Simulation summary

## tetragonal Mg4AsSe2Cl in I4/mmm
r2SCAN+rVV10 results
electron effective mass: 0.34 m_0

## BSi2P in I-42d
HLE17 results
remark: doubtful
electron effective mass: 0.37 m_0

## orthorhombic SrCO3 in Imm2
AM05 results
electron effective mass: 0.61 m_0

## BaZrSb2O8 in P-3m1
DFT-PBEsol results
electron effective mass: 0.47 m_0

## trigonal magnesium lanthanum gold phosphide MgLaAuP2 in P3m1
DFT (LDA) results
electron effective mass: 0.41 m_0

## monoclinic AlGa3Se2S2 in Pm
r2SCAN+D3(BJ) results
electron effective mass: 0.33 m_0

## tetragonal Ac4Se3SBr4 in I-42m
DFT-r2SCAN results
electron effective mass: 0.58 m_0

## spinel MgAl2Se4
TASK results
electron effective mass: 0.37 m_0

## rhombohedral rubidium tin antimonide RbSnSb in R3m
HSE12 results
electron effective mass: 0.09 m_0

## In3Se2SF3 in R32
DFT-r2SCAN results
electron effective mass: 0.18 m_0

## tetragonal AlB2N2P in I-4m2
DFT-r2SCAN results
electron effective mass: 0.35 m_0

## rhombohedral gadolinium molybdenum oxide Gd3MoO6 in R-3
DFT-PBEsol results
remark: doubtful
electron effective mass: 1.30 m_0

## tetragonal silver zinc chloride Ag2ZnCl4 in I-42m
HISS+SOC results
electron effective mass: 0.41 m_0

## trigonal LaSnSbO6 in P312
DFT-PBEsol results
electron effective mass: 0.45 m_0

## monoclinic Al3GaS4Se2 in Cm
DFT-PBEsol results
electron effective mass: 0.43 m_0

## monoclinic cesium lithium magnesium telluride CsLiMgTe2 in C2/m
DFT-PBEsol results
electron effective mass: 0.24 m_0